Relaxed structures from a DFT study of a Si vacancy near the interface of Si2N2O on Si(001)

They can include metastable forms and reference structures, such as a clean host or a free molecule. Learned potentials proposed many of the starting structures, and made any amorphous part.

A periodic cell (H8N50O25Si160), relaxed in r2SCAN:
243
Lattice="11.5491 0 0 0 11.5491 0 -0.0578 0.2343 28.0609" pbc="T T T"
N 11.4 0.244 0.147
O 7.349 7.506 0.112
O 6.051 2.996 0.256
N 3.493 3.458 0.272
Si 6.739 11.495 0.736
Si 9.532 3.923 0.781
Si 5.866 7.638 0.837
Si 1.438 0.395 0.891
Si 1.355 7.818 0.896
Si 9.795 0.133 0.966
Si 10.481 7.836 0.983
Si 2.049 4.12 1.074
Si 4.883 3.482 1.291
Si 1.924 9.861 2.012
Si 9.633 5.901 2.083
Si 5.979 9.657 2.106
Si 5.587 5.69 2.161
Si 9.78 9.703 2.236
Si 9.543 2.059 2.255
Si 1.657 2.196 2.37
Si 1.92 6.044 2.352
Si 7.48 1.75 3.248
Si 3.856 2.27 3.292
Si 3.921 9.867 3.342
Si 7.636 5.777 3.416
Si 11.479 5.82 3.594
Si 7.814 9.584 3.559
Si 0.12 9.787 3.594
Si 11.372 2.089 3.722
Si 3.836 6.038 3.663
Si 3.938 0.273 4.687
Si 7.584 3.764 4.68
Si 7.737 11.582 4.836
Si 3.776 4.019 4.878
Si 7.695 7.666 4.885
Si 0.001 7.808 4.9
Si 3.886 8.002 4.883
Si 0.01 0.123 4.976
Si 11.448 3.986 5.033
Si 5.79 0.116 6.171
Si 2.021 0.183 6.176
Si 9.452 3.899 6.22
Si 5.744 3.952 6.169
Si 1.945 7.848 6.243
Si 9.608 0.068 6.279
Si 1.89 3.97 6.271
Si 5.784 7.835 6.266
Si 9.612 7.759 6.268
Si 1.935 2.047 7.612
Si 5.768 2.042 7.557
Si 9.581 2.01 7.616
Si 9.556 5.815 7.61
Si 1.932 5.892 7.598
Si 5.751 5.855 7.579
Si 9.589 9.701 7.637
Si 1.945 9.794 7.574
Si 5.769 9.777 7.601
Si -0.016 5.818 8.932
Si -0.016 2.025 8.95
Si 3.86 2.05 8.956
Si 7.66 2.032 8.972
Si 3.836 5.836 8.971
Si 7.65 5.857 8.988
Si 0.01 9.74 8.951
Si 3.848 9.751 8.974
Si 7.665 9.761 9.004
Si -0.014 0.12 10.326
Si 3.844 0.152 10.333
Si 0.003 7.757 10.259
Si 3.837 7.78 10.284
Si 7.648 7.797 10.312
Si 7.663 0.146 10.374
Si 0 3.921 10.36
Si 3.827 3.927 10.384
Si 7.666 3.925 10.378
Si 1.919 7.771 11.643
Si 9.619 7.763 11.594
Si 5.732 0.146 11.745
Si 9.618 0.126 11.696
Si 1.917 0.178 11.693
Si 9.618 3.912 11.732
Si 5.727 7.747 11.672
Si 1.9 3.914 11.783
Si 5.741 3.899 11.765
Si 1.906 9.749 12.923
Si 9.624 9.677 12.925
Si 9.583 5.885 13.023
Si 5.697 9.692 12.961
Si 5.754 5.835 13.086
Si 1.928 5.89 13.082
Si 1.894 2.009 13.236
Si 5.726 2.025 13.233
Si 9.659 1.998 13.154
Si 7.665 9.553 14.187
Si 3.774 9.701 14.318
Si 0.002 9.833 14.261
Si 7.684 5.789 14.443
Si 11.499 6.004 14.364
Si 7.737 1.947 14.51
Si 3.857 5.814 14.485
Si -0.029 2.047 14.67
Si 3.793 1.992 14.689
Si 7.654 11.372 15.583
Si 3.779 7.809 15.711
Si 7.593 7.756 15.717
Si -0.024 8.005 15.655
Si 0.006 4.199 15.827
Si 7.821 3.898 15.886
Si 3.793 11.443 15.896
Si 11.438 11.498 15.93
Si 3.816 4.011 16.065
Si 9.548 8.222 16.9
Si 5.843 10.691 16.89
Si 1.853 7.868 17.072
Si 5.65 8.171 17.067
Si 5.901 3.673 17.223
Si 9.359 11.114 17.157
Si 9.74 4.422 17.302
Si 1.807 4.64 17.308
Si 1.825 11.099 17.254
O 9.272 1 17.994
N 1.694 6.3 18.012
N 1.903 9.443 17.987
N 9.094 9.588 18.052
N 6.084 2.189 18.26
H 10.078 3.347 18.26
O 5.332 7.268 18.449
O 1.514 3.492 18.47
Si 9.764 6.58 18.452
N 1.938 0.642 18.609
N 6.315 4.692 18.627
Si 6.155 0.486 18.727
N 8.259 7.147 19.103
Si 1.738 2.196 19.408
Si 5.505 5.97 19.438
Si 8.845 1.445 19.482
Si 6.644 3.258 19.502
Si 8.301 8.845 19.487
N 11.029 7.05 19.618
N 4.874 11.198 19.626
Si 3.33 0.33 19.71
Si 1.123 6.553 19.663
Si 1.677 9.447 19.698
N 7.492 0.467 19.88
H 7.926 6.667 19.935
N 3.38 2.035 19.965
N 8.246 3.006 19.955
N 4.103 5.12 19.98
O 6.824 9.367 19.984
O 0.106 9.646 20.078
N 2.132 7.894 20.33
O 10.125 1.152 20.431
N 2.558 10.617 20.623
Si 4.119 3.402 20.656
Si 10.849 8.381 20.724
O 5.713 3.115 20.844
N 1.336 5.311 20.767
Si 5.513 9.991 20.789
N 0.807 2.486 20.915
O 6.242 6.436 20.878
N 9.236 8.791 20.943
Si 2.997 5.458 21.227
N 4.75 8.568 21.504
Si 7.482 0.326 21.597
Si 10.851 2.057 21.568
Si 8.439 3.262 21.668
O 10.051 3.486 21.77
Si 1.328 3.901 21.766
Si 3.083 8.105 21.811
N 3.046 3.865 21.86
N 6.028 11.111 22.036
H 7.704 4.442 22.099
Si 5.914 7.388 22.191
O 11.495 8.093 22.188
Si 2.429 10.747 22.297
N 8.702 10.962 22.334
N 8.042 1.766 22.477
N 3.075 6.555 22.508
Si 8.682 9.274 22.489
N 7.243 8.329 22.824
O 1.083 11.439 22.8
O 3.627 11.603 22.892
N 2.511 9.207 22.968
N 10.758 1.416 23.192
Si 5.161 0.274 23.31
Si 9.149 0.712 23.384
N 5.164 1.996 23.383
H 6.041 2.497 23.353
N 0.782 4.267 23.419
N 5.367 6.337 23.587
Si 11.035 8.002 23.741
H 6.993 8.487 23.8
Si 0.82 1.084 23.861
N 2.204 2.121 23.93
N 10.383 6.445 23.922
N 9.738 9.127 23.912
Si 3.742 5.955 24.002
O 7.757 5.628 24.134
Si 3.874 2.597 24.291
N 3.473 4.299 24.423
Si 11.265 5.085 24.408
Si 1.872 3.664 24.637
Si 2.111 9.315 24.617
N 0.82 8.148 24.827
Si 9.133 5.837 24.896
Si 6.372 5.923 24.893
H 1.626 10.624 24.923
N 5.473 11.367 24.936
N 8.563 11.577 24.889
N 9.881 4.296 25.06
H 5.258 10.427 25.246
Si 9.265 10.058 25.277
O 0.6 0.747 25.432
N 3.172 6.77 25.418
O 6.459 7.312 25.745
O 3.389 9.301 25.7
N 0.612 5.539 25.854
Si 1.476 6.966 25.881
N 4.153 2.111 25.967
O 6.137 4.687 25.959
Si 5.466 1.044 26.14
N 6.927 2.009 26.091
O 8.166 9.249 26.171
Si 8.297 1.001 26.324
N 9.825 1.748 26.339
N 1.616 3.251 26.308
O 8.896 6.691 26.26
O 10.486 10.512 26.255
Si 11.026 0.502 26.533
Si 9.746 3.43 26.503
Si 7.739 7.772 26.629
Si 3.51 7.962 26.632
Si 6.81 3.524 26.941
Si 2.952 2.493 27.121
Si 0.771 4.434 27.22
N 8.375 3.92 27.446
N 1.957 7.689 27.381
O 5.519 0.36 27.648
H 10.026 8.204 27.63
N 10.793 3.98 27.728
O 4.692 8.057 27.702
O 2.467 1.069 27.79
N 8.231 0.288 27.97

A periodic cell (H8N50O25Si160, charge -4), relaxed in r2SCAN:
243
Lattice="11.5491 0 0 0 11.5491 0 -0.0578 0.2343 28.0609" pbc="T T T"
O 7.342 7.459 0.087
N 11.307 0.194 0.2
N 1.892 4.539 0.716
Si 6.573 11.489 0.74
Si 9.52 3.931 0.832
Si 1.379 0.096 0.908
Si 5.891 7.581 0.89
Si 1.296 7.707 0.878
Si 9.691 0.098 1.009
Si 10.432 7.817 0.983
Si 2.956 3.149 1.132
Si 5.216 3.546 1.416
Si 1.816 5.757 2.033
Si 1.894 9.646 2.029
Si 9.605 5.9 2.12
Si 5.954 9.605 2.075
Si 9.607 2.058 2.281
Si 5.677 5.7 2.277
Si 9.745 9.673 2.269
Si 5.766 1.483 2.441
Si 2.105 1.563 2.63
Si 3.902 9.815 3.312
Si 11.517 5.718 3.52
Si 3.716 5.813 3.536
Si 7.682 5.849 3.524
Si 0.022 2.009 3.609
Si 7.717 1.952 3.63
Si 7.773 9.63 3.57
Si 0.103 9.724 3.61
Si 3.861 0.521 4.215
Si 3.828 3.749 4.732
Si 3.81 7.866 4.752
Si 7.681 3.924 4.911
Si 0.023 7.721 4.868
Si 7.696 7.737 4.94
Si 7.743 11.575 4.948
Si 0.03 0.088 4.976
Si 0.003 3.899 4.979
Si 5.648 0.166 6.029
Si 2.098 0.171 6.075
Si 2.002 3.943 6.213
Si 5.688 3.984 6.178
Si 1.953 7.81 6.223
Si 5.705 7.803 6.209
Si 9.599 3.913 6.279
Si 9.646 7.741 6.267
Si 9.645 11.587 6.307
Si 5.755 2.029 7.509
Si 1.95 9.802 7.502
Si 5.71 9.803 7.486
Si 1.941 2.014 7.556
Si 9.61 1.992 7.632
Si 9.622 5.826 7.639
Si 1.949 5.857 7.569
Si 5.742 5.867 7.582
Si 9.629 9.672 7.643
Si 0.021 2.021 8.946
Si 3.855 2.04 8.923
Si 7.649 2.02 8.937
Si 0.05 9.729 8.939
Si 3.839 9.747 8.929
Si 7.635 9.737 8.917
Si 0.033 5.833 8.952
Si 3.833 5.839 8.972
Si 7.664 5.849 8.964
Si 0.008 0.112 10.318
Si 3.844 0.142 10.303
Si 7.659 0.116 10.32
Si 0.033 7.769 10.277
Si 3.837 7.791 10.271
Si 7.657 7.799 10.281
Si 0.013 3.922 10.358
Si 3.826 3.913 10.365
Si 7.668 3.917 10.357
Si 5.735 7.746 11.648
Si 9.625 7.766 11.582
Si 5.739 0.138 11.704
Si 9.614 0.117 11.656
Si 1.932 0.181 11.684
Si 5.743 3.893 11.737
Si 9.62 3.911 11.709
Si 1.938 7.782 11.658
Si 1.912 3.912 11.771
Si 5.702 9.693 12.945
Si 9.625 9.681 12.913
Si 1.915 9.764 12.931
Si 9.589 5.883 13.01
Si 9.655 1.994 13.121
Si 5.752 5.831 13.064
Si 1.942 5.884 13.077
Si 1.901 2.012 13.227
Si 5.725 2.016 13.2
Si 7.665 9.563 14.188
Si 3.786 9.708 14.326
Si 0.002 9.833 14.259
Si 7.684 5.797 14.434
Si 11.512 5.995 14.363
Si 7.733 1.954 14.494
Si 3.863 5.817 14.493
Si 3.801 1.998 14.692
Si 11.516 2.043 14.662
Si -0.022 7.998 15.648
Si 7.654 11.396 15.575
Si 3.783 7.815 15.714
Si 7.59 7.761 15.711
Si 0.014 4.182 15.826
Si 7.816 3.904 15.872
Si 3.797 11.46 15.9
Si 11.439 11.501 15.927
Si 3.806 4.014 16.066
Si 9.552 8.232 16.886
Si 5.845 10.685 16.87
Si 1.852 7.872 17.071
Si 5.65 8.185 17.058
Si 9.361 11.122 17.14
Si 5.891 3.656 17.195
Si 1.825 11.114 17.248
Si 9.735 4.443 17.276
Si 1.806 4.653 17.301
O 9.279 1.002 18.005
N 1.685 6.31 18.04
N 1.902 9.453 17.999
N 9.087 9.601 18.055
N 6.072 2.179 18.264
H 10.044 3.382 18.264
Si 9.768 6.596 18.445
O 5.315 7.256 18.438
O 1.518 3.524 18.501
N 1.927 0.665 18.619
N 6.293 4.678 18.622
Si 6.147 0.477 18.709
N 8.26 7.161 19.101
Si 1.728 2.219 19.423
Si 5.495 5.965 19.419
Si 8.835 1.448 19.48
Si 6.623 3.251 19.494
Si 8.294 8.858 19.475
N 11.019 7.052 19.647
N 4.851 11.205 19.611
Si 3.31 0.343 19.715
Si 1.113 6.555 19.684
Si 1.665 9.454 19.7
N 7.487 0.465 19.879
H 7.922 6.676 19.926
N 3.364 2.047 19.996
N 8.224 3.004 19.96
N 4.101 5.127 20.013
O 6.813 9.375 19.982
O 0.092 9.658 20.08
O 10.113 1.174 20.445
N 2.114 7.908 20.357
N 2.53 10.633 20.633
Si 4.11 3.41 20.684
Si 10.84 8.393 20.73
N 1.33 5.318 20.803
O 6.253 6.455 20.843
Si 5.495 10.006 20.766
N 0.797 2.506 20.947
O 5.704 3.111 20.85
N 9.227 8.806 20.945
Si 2.99 5.471 21.254
N 4.73 8.579 21.476
Si 7.468 0.334 21.594
Si 10.831 2.082 21.585
Si 8.406 3.262 21.669
O 10.017 3.504 21.783
Si 1.331 3.91 21.822
Si 3.071 8.12 21.83
N 3.05 3.881 21.9
N 5.999 11.138 22.005
H 7.664 4.436 22.1
Si 5.906 7.414 22.138
O 11.493 8.134 22.2
Si 2.407 10.776 22.306
N 8.681 10.975 22.354
N 8.013 1.772 22.486
N 3.059 6.571 22.535
Si 8.677 9.288 22.491
N 7.202 8.393 22.789
O 1.058 11.441 22.842
O 3.595 11.69 22.831
N 2.548 9.246 22.994
N 10.725 1.433 23.201
Si 5.133 0.318 23.267
Si 9.117 0.727 23.411
N 5.116 2.037 23.408
H 5.986 2.549 23.448
N 0.789 4.282 23.465
N 5.377 6.331 23.499
Si 11.07 8.042 23.764
H 6.918 8.579 23.751
Si 0.771 1.097 23.895
N 9.732 9.132 23.919
N 2.136 2.147 23.989
Si 3.762 5.944 24.014
O 7.882 5.86 23.954
N 10.483 6.475 23.992
Si 3.809 2.576 24.345
N 3.459 4.296 24.496
Si 11.307 5.092 24.486
Si 6.47 5.96 24.723
Si 2.169 9.338 24.657
Si 1.84 3.698 24.761
N 0.867 8.168 24.835
N 5.485 11.365 24.848
Si 9.175 5.885 24.879
N 8.552 11.601 24.919
H 1.698 10.655 24.967
N 9.887 4.335 25.106
H 5.39 10.402 25.141
Si 9.228 10.064 25.287
O 0.516 0.716 25.442
N 3.22 6.791 25.41
O 6.362 4.598 25.582
O 6.444 7.266 25.702
O 3.455 9.301 25.722
N 0.74 5.475 25.903
Si 1.528 6.962 25.878
N 4.04 1.968 25.979
Si 5.424 0.982 26.117
N 6.867 1.984 26.143
O 8.1 9.234 26.122
O 8.876 6.688 26.252
O 10.444 10.484 26.276
Si 8.262 1.007 26.397
N 9.803 1.763 26.385
N 1.587 3.185 26.419
Si 10.974 0.48 26.587
Si 9.779 3.451 26.561
Si 7.702 7.755 26.611
Si 3.541 7.958 26.662
Si 6.822 3.587 26.816
Si 2.787 2.145 27.171
Si 0.871 4.419 27.386
N 1.966 7.711 27.356
N 8.371 3.902 27.464
O 5.463 11.702 27.514
O 2.272 0.646 27.63
H 9.927 8.203 27.646
O 4.708 7.971 27.738
N 10.828 4.041 27.786
O 5.678 3.789 27.901
N 8.158 0.279 27.995

A periodic cell (H8N50O25Si160, charge -4), relaxed in r2SCAN:
243
Lattice="11.5491 0 0 0 11.5491 0 -0.0578 0.2343 28.0609" pbc="T T T"
O 6.023 3.165 0.044
O 7.342 7.4 0.099
N 11.303 0.255 0.174
N 3.486 3.328 0.361
Si 9.488 3.92 0.75
Si 6.534 11.509 0.764
Si 1.357 0.377 0.947
Si 5.874 7.534 0.883
Si 1.363 7.736 0.942
Si 9.681 0.13 0.987
Si 10.486 7.805 1.012
Si 2.042 3.896 1.24
Si 4.968 3.401 1.253
Si 1.913 9.814 2.004
Si 9.625 5.877 2.101
Si 5.957 9.579 2.058
Si 5.566 5.604 2.198
Si 9.763 9.693 2.243
Si 9.448 2.083 2.262
Si 1.942 5.929 2.37
Si 5.542 1.479 2.548
Si 1.801 1.97 2.573
Si 3.928 9.84 3.328
Si 7.633 5.802 3.449
Si 7.788 9.629 3.544
Si 7.567 1.977 3.619
Si 11.49 5.792 3.603
Si 0.117 9.785 3.594
Si 11.344 2.075 3.657
Si 3.834 5.904 3.736
Si 4.051 0.455 4.389
Si 3.845 3.763 4.785
Si 3.881 7.954 4.848
Si 7.652 3.939 4.919
Si 7.688 7.719 4.894
Si 0.004 7.802 4.897
Si 7.764 11.582 4.923
Si 0.022 0.143 4.968
Si 11.5 3.948 5.03
Si 5.739 0.139 6.12
Si 2.106 0.255 6.064
Si 1.985 3.976 6.224
Si 5.691 4.013 6.228
Si 1.958 7.854 6.235
Si 9.656 0.065 6.313
Si 9.558 3.962 6.313
Si 5.763 7.849 6.269
Si 9.621 7.778 6.271
Si 5.776 2.053 7.545
Si 1.967 9.856 7.493
Si 9.604 2.023 7.641
Si 1.949 2.062 7.578
Si 1.944 5.894 7.575
Si 5.757 5.897 7.62
Si 5.766 9.811 7.575
Si 9.605 5.874 7.664
Si 9.613 9.705 7.655
Si 3.866 2.064 8.941
Si 0.057 9.763 8.927
Si 3.844 9.776 8.945
Si 0.017 2.045 8.953
Si 7.663 2.043 8.971
Si 0.03 5.864 8.959
Si 3.831 5.868 8.982
Si 7.667 5.888 9.006
Si 7.667 9.772 8.989
Si 0.009 0.135 10.324
Si 3.85 0.166 10.321
Si 0.04 7.801 10.28
Si 3.833 7.815 10.284
Si 7.665 7.825 10.328
Si 7.674 0.153 10.368
Si 0.015 3.948 10.363
Si 3.831 3.94 10.377
Si 7.677 3.943 10.378
Si 9.641 7.79 11.603
Si 9.632 0.139 11.685
Si 1.933 0.198 11.692
Si 5.741 0.159 11.729
Si 9.63 3.929 11.724
Si 1.937 7.802 11.669
Si 5.729 7.769 11.667
Si 1.914 3.931 11.778
Si 5.747 3.913 11.752
Si 9.632 9.7 12.933
Si 1.917 9.781 12.94
Si 9.592 5.901 13.02
Si 5.701 9.712 12.963
Si 9.667 2.016 13.14
Si 5.753 5.849 13.077
Si 1.944 5.9 13.084
Si 1.904 2.029 13.232
Si 5.729 2.038 13.219
Si 7.667 9.573 14.199
Si 3.787 9.719 14.336
Si 0.008 9.844 14.271
Si 7.687 5.809 14.443
Si 11.513 6.005 14.367
Si 7.74 1.964 14.506
Si 3.865 5.826 14.5
Si 3.801 2.008 14.7
Si -0.025 2.054 14.672
Si 7.655 11.404 15.588
Si 3.789 7.823 15.719
Si 7.59 7.771 15.72
Si -0.021 8.005 15.653
Si 0.017 4.192 15.829
Si 7.821 3.914 15.879
Si 3.799 11.468 15.908
Si 11.441 11.508 15.936
Si 3.817 4.024 16.073
Si 9.554 8.233 16.892
Si 5.845 10.689 16.88
Si 1.855 7.871 17.068
Si 5.653 8.191 17.068
Si 9.364 11.12 17.148
Si 5.9 3.66 17.204
Si 1.826 11.111 17.248
Si 9.74 4.443 17.282
Si 1.812 4.651 17.301
O 9.284 1.002 18.009
N 1.688 6.309 18.031
N 1.901 9.45 17.993
N 9.089 9.599 18.062
N 6.081 2.18 18.27
H 10.049 3.381 18.267
Si 9.767 6.592 18.446
O 5.324 7.257 18.445
O 1.522 3.511 18.488
N 1.927 0.651 18.62
N 6.312 4.681 18.628
Si 6.149 0.478 18.719
N 8.259 7.153 19.102
Si 1.734 2.206 19.411
Si 5.504 5.963 19.424
Si 8.841 1.439 19.487
Si 6.638 3.251 19.499
Si 8.298 8.85 19.481
N 11.02 7.047 19.644
N 4.856 11.199 19.624
Si 3.313 0.331 19.718
Si 1.114 6.553 19.674
Si 1.659 9.449 19.693
N 7.49 0.458 19.883
H 7.927 6.67 19.931
N 3.373 2.037 19.978
N 8.237 2.996 19.967
N 4.105 5.121 19.994
O 6.819 9.367 19.99
O 0.087 9.65 20.072
N 2.113 7.904 20.347
O 10.117 1.152 20.449
N 2.526 10.618 20.628
Si 4.117 3.402 20.666
Si 10.842 8.385 20.732
O 5.71 3.113 20.848
N 1.332 5.309 20.78
Si 5.502 9.998 20.774
N 0.8 2.487 20.928
O 6.247 6.444 20.86
N 9.227 8.786 20.95
Si 2.992 5.461 21.234
N 4.735 8.573 21.482
Si 7.48 0.32 21.598
Si 10.843 2.057 21.587
Si 8.423 3.247 21.677
O 10.034 3.482 21.783
Si 1.332 3.896 21.788
Si 3.072 8.115 21.82
N 3.048 3.869 21.871
N 6.016 11.119 22.017
H 7.684 4.424 22.105
Si 5.904 7.404 22.159
O 11.502 8.136 22.201
Si 2.407 10.756 22.302
N 8.698 10.958 22.34
N 8.028 1.755 22.49
N 3.058 6.563 22.513
Si 8.677 9.272 22.495
N 7.216 8.359 22.807
O 1.065 11.424 22.846
O 3.602 11.678 22.789
N 2.547 9.229 22.998
N 10.741 1.411 23.206
Si 5.127 0.305 23.26
Si 9.129 0.701 23.412
N 5.129 2.025 23.376
H 6.015 2.508 23.438
N 0.787 4.262 23.425
N 5.361 6.346 23.532
Si 11.053 8.018 23.758
H 6.952 8.52 23.779
Si 0.798 1.086 23.897
N 10.431 6.454 23.926
N 9.725 9.112 23.923
N 2.168 2.134 23.953
O 7.81 5.733 24.021
Si 3.741 5.954 24.003
Si 3.837 2.595 24.313
N 3.459 4.305 24.438
Si 11.287 5.083 24.421
Si 1.852 3.687 24.7
Si 2.139 9.314 24.657
Si 6.414 5.949 24.789
N 0.839 8.149 24.843
Si 9.155 5.847 24.86
N 5.422 11.36 24.857
N 8.532 11.548 24.9
N 9.882 4.297 25.023
H 1.667 10.631 24.957
H 5.257 10.412 25.167
Si 9.242 10.041 25.296
N 3.186 6.779 25.408
O 0.565 0.732 25.456
O 6.194 4.646 25.738
O 6.467 7.295 25.703
O 3.406 9.286 25.745
N 0.668 5.484 25.852
Si 1.492 6.941 25.894
N 6.894 1.977 26.023
N 4.111 2.076 25.968
Si 5.431 1.009 26.095
O 8.898 6.676 26.23
O 8.151 9.22 26.186
N 9.786 1.734 26.306
O 10.472 10.492 26.253
Si 8.251 0.979 26.358
N 1.623 3.225 26.354
Si 9.753 3.42 26.472
Si 10.983 0.493 26.564
Si 7.73 7.736 26.63
Si 3.518 7.932 26.668
Si 6.832 3.531 26.792
Si 2.93 2.42 27.176
Si 0.801 4.392 27.318
N 8.372 3.928 27.358
N 1.962 7.647 27.394
O 5.452 11.777 27.518
N 10.773 3.98 27.707
O 4.712 7.968 27.715
H 10.028 8.164 27.653
O 2.371 1.005 27.79
N 8.126 0.32 27.99

A periodic cell (H8N50O25Si160, charge -3, net moment 1 μB), relaxed in r2SCAN:
243
Lattice="11.5491 0 0 0 11.5491 0 -0.0578 0.2343 28.0609" pbc="T T T"
O 6.024 3.149 0.054
O 7.342 7.402 0.102
N 11.298 0.254 0.176
N 3.481 3.329 0.362
Si 9.484 3.92 0.747
Si 6.522 11.504 0.761
Si 1.351 0.38 0.946
Si 5.872 7.532 0.878
Si 1.363 7.738 0.941
Si 9.675 0.13 0.987
Si 10.483 7.806 1.01
Si 2.035 3.9 1.236
Si 4.961 3.404 1.251
Si 1.911 9.815 2.004
Si 9.623 5.877 2.1
Si 5.957 9.573 2.06
Si 5.566 5.603 2.197
Si 9.762 9.694 2.242
Si 9.441 2.083 2.26
Si 1.938 5.929 2.369
Si 5.535 1.492 2.563
Si 1.792 1.976 2.573
Si 3.924 9.833 3.33
Si 7.633 5.8 3.45
Si 7.787 9.626 3.548
Si 7.567 1.978 3.627
Si 11.487 5.792 3.604
Si 0.115 9.784 3.595
Si 11.335 2.08 3.655
Si 3.832 5.892 3.732
Si 4.061 0.443 4.394
Si 3.848 3.753 4.785
Si 3.88 7.941 4.85
Si 7.653 3.941 4.922
Si 7.688 7.715 4.895
Si 0.002 7.801 4.895
Si 7.771 11.58 4.925
Si 0.019 0.146 4.961
Si 11.498 3.949 5.029
Si 2.108 0.262 6.045
Si 5.749 0.139 6.123
Si 1.986 3.975 6.218
Si 5.692 4.013 6.228
Si 1.958 7.852 6.231
Si 9.66 0.066 6.317
Si 9.559 3.962 6.314
Si 5.764 7.845 6.268
Si 9.62 7.776 6.273
Si 5.781 2.055 7.546
Si 1.979 9.856 7.487
Si 9.606 2.023 7.642
Si 1.955 2.063 7.572
Si 1.946 5.89 7.573
Si 5.758 5.894 7.624
Si 5.767 9.807 7.574
Si 9.606 5.871 7.668
Si 9.614 9.705 7.658
Si 0.022 2.039 8.947
Si 3.869 2.061 8.94
Si 0.062 9.766 8.924
Si 3.847 9.776 8.947
Si 7.665 2.042 8.973
Si 0.033 5.859 8.957
Si 3.832 5.866 8.981
Si 7.669 5.886 9.01
Si 7.667 9.773 8.991
Si 0.011 0.134 10.322
Si 3.852 0.167 10.322
Si 0.045 7.799 10.269
Si 3.834 7.813 10.283
Si 7.665 7.824 10.326
Si 7.675 0.154 10.37
Si 0.02 3.941 10.359
Si 3.834 3.939 10.376
Si 7.678 3.94 10.38
Si 9.645 7.793 11.594
Si 9.634 0.138 11.686
Si 1.934 0.195 11.693
Si 5.741 0.158 11.734
Si 9.633 3.926 11.724
Si 1.938 7.802 11.666
Si 5.731 7.768 11.668
Si 1.915 3.929 11.781
Si 5.748 3.912 11.756
Si 9.637 9.698 12.931
Si 1.919 9.778 12.939
Si 9.597 5.902 13.014
Si 5.704 9.709 12.964
Si 9.67 2.013 13.143
Si 5.756 5.85 13.079
Si 1.942 5.902 13.084
Si 1.905 2.026 13.234
Si 5.731 2.037 13.224
Si 7.673 9.571 14.192
Si 3.787 9.719 14.333
Si 0.011 9.847 14.271
Si 7.692 5.807 14.436
Si 11.511 6.01 14.365
Si 7.744 1.96 14.505
Si 3.865 5.825 14.495
Si 3.802 2.006 14.697
Si -0.022 2.056 14.671
Si 7.658 11.395 15.586
Si 3.786 7.822 15.717
Si 7.596 7.769 15.716
Si -0.019 8.01 15.654
Si 0.014 4.2 15.828
Si 7.823 3.913 15.878
Si 3.8 11.463 15.908
Si 11.443 11.51 15.936
Si 3.818 4.023 16.072
Si 9.555 8.232 16.896
Si 5.847 10.693 16.884
Si 1.855 7.872 17.072
Si 5.654 8.184 17.066
Si 5.902 3.669 17.211
Si 9.364 11.122 17.154
Si 9.74 4.438 17.289
Si 1.809 4.649 17.308
Si 1.827 11.11 17.253
O 9.282 1.004 18.006
N 1.689 6.308 18.028
N 1.901 9.45 17.991
N 9.092 9.597 18.059
N 6.083 2.186 18.263
H 10.058 3.37 18.263
Si 9.767 6.589 18.449
O 5.326 7.26 18.442
O 1.516 3.505 18.483
N 1.927 0.651 18.618
N 6.314 4.687 18.628
Si 6.149 0.483 18.722
N 8.258 7.154 19.097
Si 1.732 2.205 19.415
Si 5.503 5.967 19.428
Si 8.842 1.442 19.489
Si 6.64 3.255 19.5
Si 8.298 8.85 19.483
N 11.02 7.045 19.639
N 4.856 11.199 19.62
Si 3.313 0.332 19.72
Si 1.115 6.552 19.675
Si 1.658 9.449 19.694
N 7.489 0.463 19.882
H 7.923 6.671 19.926
N 3.373 2.039 19.974
N 8.239 3 19.965
N 4.104 5.122 19.992
O 6.818 9.37 19.979
O 0.085 9.646 20.067
N 2.113 7.903 20.344
O 10.119 1.152 20.446
N 2.524 10.619 20.625
Si 4.117 3.402 20.666
Si 10.841 8.384 20.732
O 5.711 3.113 20.844
N 1.332 5.306 20.777
Si 5.503 9.997 20.774
N 0.8 2.486 20.928
O 6.249 6.447 20.86
N 9.226 8.785 20.95
Si 2.992 5.461 21.234
N 4.735 8.572 21.478
Si 7.48 0.321 21.599
Si 10.843 2.055 21.588
Si 8.424 3.249 21.679
O 10.036 3.482 21.782
Si 1.331 3.896 21.79
Si 3.073 8.115 21.82
N 3.048 3.869 21.869
N 6.016 11.119 22.014
H 7.686 4.428 22.103
Si 5.904 7.403 22.162
O 11.5 8.132 22.199
Si 2.406 10.757 22.301
N 8.698 10.959 22.339
N 8.028 1.757 22.488
N 3.057 6.563 22.512
Si 8.677 9.273 22.497
N 7.214 8.361 22.807
O 1.063 11.422 22.845
O 3.602 11.681 22.781
N 2.548 9.229 22.995
N 10.74 1.41 23.207
Si 5.126 0.305 23.258
Si 9.128 0.701 23.413
N 5.13 2.024 23.375
H 6.015 2.508 23.44
N 0.786 4.264 23.426
N 5.358 6.346 23.534
Si 11.051 8.017 23.757
H 6.944 8.532 23.776
Si 0.796 1.083 23.898
N 10.428 6.453 23.928
N 9.725 9.112 23.922
N 2.167 2.132 23.951
O 7.805 5.729 24.026
Si 3.739 5.953 24.004
Si 3.836 2.594 24.312
N 3.457 4.303 24.436
Si 11.284 5.083 24.423
Si 1.852 3.684 24.697
Si 2.139 9.314 24.655
Si 6.409 5.946 24.794
N 0.838 8.149 24.841
Si 9.151 5.846 24.862
N 5.416 11.358 24.856
N 8.529 11.547 24.901
N 9.88 4.295 25.025
H 1.668 10.632 24.956
H 5.241 10.41 25.165
Si 9.24 10.039 25.296
N 3.182 6.775 25.41
O 0.562 0.731 25.458
O 6.188 4.644 25.746
O 6.462 7.292 25.709
O 3.407 9.284 25.742
N 0.659 5.488 25.858
Si 1.488 6.943 25.895
N 6.888 1.974 26.026
N 4.108 2.076 25.968
Si 5.425 1.006 26.093
O 8.895 6.674 26.232
O 8.149 9.219 26.186
N 9.78 1.731 26.312
O 10.467 10.491 26.258
Si 8.244 0.976 26.359
N 1.619 3.227 26.352
Si 9.748 3.418 26.472
Si 10.979 0.491 26.564
Si 7.727 7.735 26.63
Si 3.516 7.931 26.666
Si 6.826 3.527 26.796
Si 2.926 2.421 27.173
Si 0.795 4.392 27.313
N 8.367 3.926 27.36
N 1.96 7.65 27.395
O 5.441 11.776 27.519
N 10.769 3.976 27.709
O 4.706 7.968 27.719
H 10.028 8.164 27.652
O 2.368 1.008 27.794
N 8.115 0.32 27.998
